- Ba2Cu3O5 [Cmmm]: r²SCAN elastic modulus c44 23.3 GPa, elastic modulus c55 43.0 GPa, elastic modulus c66 84.5 GPa
- Sr₃W₂O₉ [R3̄c, No. 167]: r²SCAN (remark: elastically unstable) elastic modulus c11 172 GPa, elastic modulus c12 64.8 GPa, elastic modulus c13 31.9 GPa, elastic modulus c33 153 GPa, elastic modulus c44 -21.4 GPa, elastic modulus c14 -6.0 GPa
- NiSc₆Se₅ [C2/m, No. 12]: r²SCAN elastic modulus c46 6.5 GPa
- InAsO₄·H₂O [P1̄, No. 2]: r²SCAN elastic modulus c11 93.9 GPa, elastic modulus c12 34.3 GPa, elastic modulus c13 -2.1 GPa, elastic modulus c22 155 GPa, elastic modulus c23 25.7 GPa, elastic modulus c33 128 GPa
- C₇H₇CaNO₆ [C2/c, No. 15]: r²SCAN+rVV10 elastic modulus c44 4.3 GPa, elastic modulus c55 4.2 GPa, elastic modulus c66 14.7 GPa, elastic modulus c15 -0.9 GPa, elastic modulus c25 0.4 GPa, elastic modulus c35 2.3 GPa
- Ni3Sn2 [Pnma]: r²SCAN elastic modulus c44 61.5 GPa, elastic modulus c55 59.8 GPa, elastic modulus c66 66.7 GPa
- CuIn₂AsSe₂ [I4̄m2, No. 119]: r²SCAN+rVV10 elastic modulus c11 104 GPa, elastic modulus c12 32.4 GPa, elastic modulus c13 52.5 GPa, elastic modulus c33 80.2 GPa, elastic modulus c44 33.2 GPa, elastic modulus c66 14.9 GPa
- Ce₃Ni₆Si₂ [Im3̄m, No. 229]: r²SCAN elastic modulus c11 159 GPa, elastic modulus c12 80.7 GPa, elastic modulus c44 61.0 GPa
- YRhP [I4₁md, No. 109]: r²SCAN elastic modulus c11 186 GPa, elastic modulus c12 98.5 GPa, elastic modulus c13 125 GPa, elastic modulus c33 230 GPa, elastic modulus c44 45.4 GPa, elastic modulus c66 55.8 GPa
- MnPd₂As [Fm3̄m, No. 225]: r²SCAN (remark: elastically unstable) elastic modulus c11 137 GPa, elastic modulus c12 141 GPa, elastic modulus c44 41.9 GPa
- Na₅UO₂(HSO₄)(SO₄)₃·H₂O [P1̄, No. 2]: r²SCAN elastic modulus c24 7.8 GPa, elastic modulus c25 1.2 GPa, elastic modulus c26 5.7 GPa, elastic modulus c34 0.0 GPa, elastic modulus c35 -10.7 GPa, elastic modulus c36 2.0 GPa
- Zn2As2O7 [C2/m]: r²SCAN elastic modulus c44 60.7 GPa, elastic modulus c55 46.0 GPa, elastic modulus c66 10.9 GPa, elastic modulus c15 35.6 GPa, elastic modulus c25 11.8 GPa, elastic modulus c35 11.9 GPa